DFT results

orthorhombic Pu (0 1 0) (Fddd), t_film = 9.7 Å by r²SCAN -> density of states within about 0.2 eV of the Fermi energy 2.526 states/eV per atom
tetragonal Pt2Ta5Ti (P-4m2), neutral Ti vacancy, 32 atoms/cell by r²SCAN -> average nearest-neighbor outward relaxation at the defect site -0.022 Å, largest displacement magnitude among host-lattice atoms 0.137 Å
monoclinic CaPt2Zn (C2/m), neutral interstitial H atom, 36-atom cell, μ_i = μ_i(pure element) by GGA-PBEsol (remark: doubtful: it relaxed to a cell whose proportions differ from the given one's by over 8%) -> formation energy 0.03 eV
NiWO4 (P21/c), (010) surface, 9.3 Å film by vdW-DF-cx -> electron affinity 6.03 eV
WPd3Cu2 (P4/mmm), (110) surface, 5.9 Å film by r²SCAN -> vacuum work function 4.76 eV
hexagonal SiSn (P6_3mc) by PET-MAD-S 1.6 (machine-learned potential) -> cell volume per atom 27.4 Å³/atom
LaY4P5 (Immm), (001) surface, 10.0 Å film by optB88-vdW -> vacuum work function 3.54 eV
Zr2TaRh (P4/mmm), (110) surface, 9.3 Å film by GGA-PBEsol -> vacuum work function 4.03 eV
tetragonal AgRh2Zn3 (1 0 1) (P4/mmm), t_film = 11.5 Å by r2SCAN+SOC -> specific surface energy 1.81 J/m²
monoclinic Ge5Si3 (Pm), neutral Si on the Ge site (site 5 of 5), supercell size: 32 atoms, chemical potential limit: Ge-rich by GGA-PBEsol -> formation energy -0.09 eV
monoclinic Ga5Ti5Zn2 (C2/m), Ta-on-Ti substitution (next to 6 Ga, 2 Ti and 4 Zn), 6.67% Ta substitution by GGA-PBEsol -> density of states within about 0.4 eV of the Fermi energy 0.600 states/eV per atom
monoclinic Na2O4Rb2Th (C2/m), neutral interstitial H atom, 27-atom cell, μ_i = μ_i(pure element) by mBEEF (remark: doubtful: it includes the strain energy of another functional's geometry) -> formation energy 1.10 eV
KTaO3 (Pm-3m), W substituting for Ta, 1 in 8 by r²SCAN (remark: doubtful) -> cell spin magnetic moment 0.331 μ_B, maximum local spin moment 0.048 μ_B
tetragonal GaLiO4Zn2 (I-42m) by PBE0 -> calculated widest DOS gap near the Fermi level E_F 4.306 eV, calculated HOMO-LUMO energy gap ΔE_HL 4.306 eV
tetragonal In4La5Sr (1 1 0) (P4/mmm), t_film = 11.0 Å by optPBE-vdW -> vacuum work function 3.22 eV
orthorhombic Co2Y2Zn (Immm), Pt-on-Co substitution, 1/12 substitution by r2SCAN+rVV10 -> density of states within about 0.4 eV of the Fermi energy 0.711 states/eV per atom, spin polarisation in the vicinity of the Fermi level -22.11 %, cell spin magnetic moment 6.238 μ_B, maximum local spin moment 1.341 μ_B
tetragonal Ir4NiW5 (1 1 0) (P4/mmm), t_film = 5.8 Å by GGA-PBEsol -> specific surface energy 3.72 J/m²
Ta5CN4 (P-6m2), P substituting for N (site 2 of 2), 1 in 16 by optB88-vdW (remark: doubtful: it includes the strain energy of another functional's geometry) -> ΔE_sub 3.15 eV
cubic CmAs (0 0 1) (Fm-3m), t_film = 14.5 Å by DFT-LDA -> density of states within about 0.2 eV of the Fermi energy 0.198 states/eV per atom, spin polarisation in the vicinity of the Fermi level 11.18 %, maximum local spin moment 6.642 μ_B
rhombohedral LuNaSe2 (11-20) (R-3m), t_film = 6.0 Å by sX-LDA -> ionisation energy 5.01 eV
trigonal Br3InK (P-3), Sr-on-K substitution (9-fold site), 1/8 substitution by HSE -> unit cell dimension a 8.642 Å, unit-cell parameter c 11.07 Å, ⟨d_NN⟩ (dopant site, 9-fold coordination) 3.337 Å, per-atom volume change ΔV/V_0 -0.403 %
monoclinic NiC4N2H8O4 (C2/m), two-dimensional crystal, 2 layers thick by vdW-DF2 -> electron affinity 3.87 eV
hexagonal CrIr6Ti (P-6m2), neutral Cr on the Ir site (site 2 of 2), 24-atom cell, μ_i = μ_i(pure element) by r2SCAN+rVV10 (remark: doubtful: it includes the strain energy of another functional's geometry) -> formation energy 0.26 eV
monoclinic LaNi8Y3 (Cm), neutral Ni vacancy (site 3 of 4), 36 atoms/cell by r²SCAN -> average nearest-neighbor outward relaxation at the defect site 0.063 Å, largest displacement magnitude among host-lattice atoms 0.270 Å